DFT-r2SCAN run on In₃Pd₅ (space group Pbam) finished: formation energy per atom = -0.6 eV per atom
r2SCAN+rVV10 run on Bi₃LaTe₆ (space group P2₁/m) finished: formation energy per atom = -0.6 eV per atom
DFT-PBEsol run on S₂ScY (space group R3̄m) finished: formation energy per atom = -2.1 eV per atom
DFT-r2SCAN run on AgInMgSe₃ (space group Cm) finished: formation energy per atom = -0.8 eV per atom